r2SCAN+U predicts that MnB2O4 in C2221 has an atomic volume of 8.8 Å³ per atom.
DFT (r2SCAN) gives tetragonal K3VO4 in I-42m, #121 a density ρ of 2.61 g/cm^3, an energy above the convex hull of competing phases of 57 meV per atom and a cohesive energy of 4.64 eV atom⁻¹.
DFT (r2SCAN) gives hexagonal Mg2PbN in P63/mmc, #194 a density ρ of 6.37 g/cm^3, an energy above the convex hull of competing phases of 52 meV per atom, a cohesive energy of 3.31 eV atom⁻¹ and a D(EF) of 0.31 per eV per atom.
r2SCANh predicts that trigonal Ba2H3Cl in P-3m1, #164 has a calculated smallest valence-to-conduction band separation at the same k-point of 3.59 eV, a density ρ of 4.21 g/cm^3 and an energy above the convex hull of competing phases of 4 meV per atom.
DFT (r2SCAN) gives rhombohedral NiMnCr2O6 in R3, #146 an atomic volume of 9.5 Å³ per atom.
DFT (r2SCAN) predicts that trigonal RbAlMo2O8 in P-3, #147 has a magnetization M of 0.00 Bohr magnetons per atom.
DFT (PBE) predicts that triclinic Hf4B2O11 in P1, #1 has an atomic volume of 13.2 Å³ per atom.
hybrid DFT (HSE06) gives monoclinic BaCl2·2H2O in C2/c, #15 a calculated smallest valence-to-conduction band separation at the same k-point of 6.66 eV.
r2SCAN+rVV10 predicts that rhombohedral Bi3Se4 in R-3m, #166 has a density ρ of 7.69 g/cm^3, an energy above the convex hull of competing phases of 76 meV per atom, a cohesive energy of 2.98 eV atom⁻¹ and a D(EF) of 0.37 per eV per atom.
DFT (r2SCAN) predicts that tetragonal RbMnSb2 in I4/mmm, #139 has a density ρ of 4.82 g/cm^3, an energy above the convex hull of competing phases of 49 meV per atom, a cohesive energy of 2.63 eV atom⁻¹ and a D(EF) of 0.39 per eV per atom.
r2SCAN+rVV10 gives BaAg2CdSb2 in P21/m a magnetization M of 0.00 Bohr magnetons per atom.
r2SCAN+U predicts that tetragonal Rb2VNF5 in I4/mmm, #139 has an E_form of -2.67 eV atom⁻¹.
r2SCAN+rVV10 predicts that α-BiNbO4 has a density ρ of 7.36 g/cm^3, an energy above the convex hull of competing phases of -36 meV per atom and a cohesive energy of 5.81 eV atom⁻¹. As measured, BiNbO4 (phase not stated) has a density of 7.297 g/cm³ (from XRD lattice parameters).
r2SCAN+rVV10 predicts that tetragonal CsBr2F in P4/mmm, #123 has a magnetization M of 0.00 Bohr magnetons per atom.
vdW-DF3-opt2 gives brucite (Mg(OH)2) a calculated band gap Eg of an isolated single layer of 3.05 eV.
hybrid DFT (HSE06) predicts that rock-salt NaCl in Fm-3m has a calculated smallest valence-to-conduction band separation at the same k-point of 6.45 eV, a density ρ of 2.15 g/cm^3 and an energy above the convex hull of competing phases of -482 meV per atom. Measurements on NaCl (Fm-3m) find a band gap of 9.0 eV (approximate, optical absorption) and a density of 2.163 g/cm³ (halite, at STP).
DFT (r2SCAN) gives orthorhombic Dy3Au4Si4 in Immm, #71 a density ρ of 11.07 g/cm^3, an energy above the convex hull of competing phases of 31 meV per atom and a D(EF) of 0.19 per eV per atom.
DFT (r2SCAN) predicts that ZrBe2Si2 in P-3m1 (no spin) has a density ρ of 3.73 g/cm^3, a cohesive energy of 4.78 eV atom⁻¹ and a D(EF) of 0.18 per eV per atom.
DFT (r2SCAN) predicts that triclinic Sr2MnGaO5 in P1, #1 has a calculated band-gap energy of 1.29 eV.
r2SCAN+rVV10 predicts that orthorhombic AgF4 in Fdd2, #43 has a max. atomic moment of 0.32 μ_B, a spontaneous magnetization of 0.00 T and a FM stabilisation energy against the most favourable competing order of -9.6 meV per magnetic atom.
r2SCAN+rVV10 gives tetragonal Cd2GeSiAs4 in I-4, #82 (gap: HSE06, wavelength: 827, thickness: 500) a calculated Kane parameter Ep for the transition across the lowest direct bandgap of 4.67 eV.
DFT-LDA predicts that Li3Ba2Mg in P63/mmc has an atomic volume of 30.6 Å³ per atom.
hybrid DFT (HSE06) gives orthorhombic Zr2OsPtSb2 in Pmn21, #31 a calculated smallest valence-to-conduction band separation at the same k-point of 1.82 eV.
DFT (r2SCAN) predicts that cubic Rh2CuSi in Fm-3m, #225 has a magnetization M of 0.00 Bohr magnetons per atom.
DFT (r2SCAN) predicts that CsOsF6 in F-43m has a density ρ of 3.80 g/cm^3, an energy above the convex hull of competing phases of 41 meV per atom and a cohesive energy of 4.15 eV atom⁻¹.
r2SCAN+rVV10 gives tetragonal Cs4MnSeCl4 in P-4m2, #115 an atomic volume of 32.5 Å³ per atom.
r2SCAN+U predicts that orthorhombic VMoO3F in Amm2, #38 has a density ρ of 5.26 g/cm^3, an energy above the convex hull of competing phases of 17 meV per atom and a D(EF) of 0.15 per eV per atom.
hybrid DFT (HSE06) gives tetragonal RbNaHfF6 in P4/nmm, #129 a calculated smallest valence-to-conduction band separation at the same k-point of 9.36 eV.
DFT (r2SCAN) predicts that orthorhombic LiSmO2 in Pnma, #62 has a density ρ of 6.61 g/cm^3. As measured, LiSmO2 (δ, P21/c) has a density of 6.64 g/cm³ (powder, from unit cell).
DFT (r2SCAN) predicts that Rb2InH2(BH4) in P21/m has a density ρ of 2.67 g/cm^3, an energy above the convex hull of competing phases of 31 meV per atom and a cohesive energy of 2.75 eV atom⁻¹.
r2SCAN+U gives orthorhombic MnPd3O4 in Cmmm, #65 a magnetization M of 0.00 Bohr magnetons per atom.
r2SCAN+rVV10 gives NaCoF3 in Pnma an E_form of -2.58 eV atom⁻¹.